First-principles data

## monoclinic Pt₃HfS₈ [C2/m], 2D slab, 1 ML
rVV10 results
cleavage energy E_cl: 0.40 J/m²

## Cs2SnHg2Te4 [C2/m], (010) surface, 7.0 Å film
HSE06 results
mean nearest-neighbour distance: 2.992 Å
film thickness (nucleus to nucleus): 8.055 Å
minimum atomic pair distance r_min: 2.692 Å

## hexagonal TaTi₆SiC₄ [P6̄m2], Nb substitutional on Ta, substitution level 1/4
r2SCAN results
substitutional energy: -0.02 eV

## hexagonal ordered Si₀.₅Ge₀.₅(0001) slab [P6̄m2], d_slab = 6.4 Å, hydrogen termination
LDA results
ionization potential (IP): 4.69 eV

## monoclinic Sn₆SSe₅(010) slab [C2/m], 18.9 Å thick film
r2SCAN results
mean nearest-neighbour distance: 2.832 Å
film thickness (nucleus to nucleus): 16.97 Å
minimum atomic pair distance r_min: 2.655 Å

## tetragonal Al₅GaAg [P4/mmm]
rMS-RPBEl results
density of states within about 0.4 eV of the Fermi energy: 0.395 states/eV per atom

## monoclinic Bi₂CuTi₄ [C2/c], neutral vacant Bi site, 28 atoms/cell
PBEsol results
density of states within about 0.4 eV of the Fermi energy: 1.353 states/eV per atom

## tetragonal InAgAu(110) slab [I4mm], 7.6 Å thick film
HSE06 results
work function: 4.46 eV

## Mg3ZnAg2F10 [Cm]
PBEsol results
static k value: 6.9

## MoCuAl4 [I4/mmm], neutral Cu vacancy, 24-atom cell
LDA results
density of states within about 0.4 eV of the Fermi energy: 0.176 states/eV per atom

## PdAg2F5 [C2/c], (110) surface, 9.6 Å film
r2SCAN results
remark: doubtful: it includes the strain energy of another functional's geometry
γ_surf: 0.37 J/m²

## Cr3Si-type AlMo₃, Ru substitutional on Mo, substitution level 1/24
optB88-vdW results
density of states within about 0.4 eV of the Fermi energy: 0.485 states/eV per atom

## TaWMo5 [I4mm], neutral Ta-on-Mo antisite (site 5 of 5), 35-atom cell
HSE06 results
density of states within about 0.4 eV of the Fermi energy: 0.347 states/eV per atom

## CaMnIrO4 [P2/m]
rSCAN results
magnetic moment: 0.57 μ_B/atom

## monoclinic Bi₂Sb₄SeTe₈ [C2/m]
r²SCAN+D3(BJ) results
mean layer spacing: 10.34 Å

## TiVGe [P4/nmm], (001) surface, 14.0 Å film
r²SCAN+D3(BJ) results
magnetic moment: 0.24 μ_B/atom

## tetragonal ordered Ta₀.₆₂₅Nb₀.₃₇₅(110) slab [P4/mmm], 7.0 Å thick film
r2SCAN results
work function: 4.78 eV

## hexagonal In₃NiRh₂Mg₃(101̄0) slab [P6̄2m], 13.1 Å thick film
GAM results
work function: 3.98 eV

## rhombohedral InCd₃ScO₆ [R3m], Au substitutional on Cd (site 2 of 3), substitution level 1/12
SCAN+rVV10 results
remark: doubtful: it includes the strain energy of another functional's geometry
substitutional energy: 3.54 eV

## hexagonal ZnHf₄N₂S [P6̄m2], neutral native N interstitial, 32-site supercell, all Δμ = 0 relative to the elemental phases
PBEsol results
formation energy: -0.85 eV

## orthorhombic Cu₄AgTi₃ [Pmm2], In substitutional on Ag, substitution level 1/4
r2SCAN results
lattice parameter along the a axis: 2.659 Å
unit-cell edge length b: 9.012 Å
c: 4.753 Å
⟨d⟩ from the doped site to its 12 NNs: 2.774 Å
atomic volume change ΔΩ/Ω_0: 1.027 %

## Hf3Pt2Se10 [C2/m], sheet, 2 layers
GAM results
E_vac − E_CBM: 4.54 eV

## orthorhombic ordered Cs₀.₅Rb₀.₅NpCuS₃ [Amm2]
HSE06 results
remark: doubtful
computed E_gap: 2.15 eV

## monoclinic ordered Mo₀.₂₅W₀.₇₅Rh₂ [Cm]
PBEsol results
density of states within about 0.4 eV of the Fermi energy: 0.726 states/eV per atom
Voigt–Reuss–Hill shear modulus: 160.7 GPa
Young's modulus E in the Hill approximation: 412.0 GPa
maximum zone-centre phonon frequency ω_max of the modelled cell: 269.1 1/cm
ΔE_mix vs. Cmcm MoRh₂ and Cmcm WRh₂: -0.239 meV per atom
VRH Poisson's ratio: 0.282